Computed values

derived from r²SCAN and from Eliashberg theory (on PBEsol's linear response) predicts that tetragonal CaRhN (P42/mmc) has a thermodynamic critical field at 0 K of 24 mT.
perturbation theory for the dielectric response (r²SCAN) predicts that RbCa4P3 (R-3m) has an electronic permittivity behind the polarons of 5.35.
r2SCAN predicts that cubic Os2HfGa (Fm-3m) has a density of 16.86 g/cm³, an energy above competing phases of 145 meV/atom, a cohesive energy of 6.70 eV/atom and a states at Fermi level of 0.71 per eV per atom.
r²SCAN+rVV10 predicts that RbCl3 (Pnma) has a density of 2.75 g/cm³, an energy above competing phases of -39 meV/atom and a cohesive energy of 2.49 eV/atom.